As measured, ZrSnS3 (Pnma) has a density of 4.302 g/cm³ (orthorhombic, calculated from X-ray cell). r2SCAN meta-GGA gives ZrSnS3 in Pnma a ρ of 4.07 g/cm3, an energy above the lowest-energy combination of other phases of -18 meV atom⁻¹ and a cohesive energy Ec of 4.85 eV per atom.

r2SCAN meta-GGA gives Na2FeCrS4 in P2/c a net magnetization of 0.00 μB per atom.

DFT (PBE) gives Sb2SiO5 in P-421m a formation energy per atom of -1.78 eV per atom.

r2SCAN meta-GGA gives Ba2OS in R-3m a ρ of 5.03 g/cm3, an energy above the lowest-energy combination of other phases of 87 meV atom⁻¹ and a cohesive energy Ec of 4.97 eV per atom.

r2SCAN meta-GGA predicts that Cu2FeTiS4 in P-42m has a highest magnetic moment on any atom of 3.24 Bohr magnetons, a net magnetization of 0.00 T and an energy of the lowest non-ferromagnetic order relative to the ferromagnetic state of -27 meV per magnetic atom.

r2SCAN meta-GGA predicts that Ba2Pt9Ag2Hg6 in R-3m (treated as non-magnetic) has a K0 of 123 GPa.

DFT (PBE) gives MnNi2Cu in P4/mmm a ρ of 8.40 g/cm3, an energy above the lowest-energy combination of other phases of 37 meV atom⁻¹, a cohesive energy Ec of 4.29 eV per atom and a total density of states (TDOS) at EF of 0.51 per eV per atom.

r2SCAN meta-GGA predicts that CoGa3 in P42/mnm has a ρ of 7.28 g/cm3, an energy above the lowest-energy combination of other phases of -31 meV atom⁻¹, a cohesive energy Ec of 3.50 eV per atom and a total density of states (TDOS) at EF of 0.20 per eV per atom.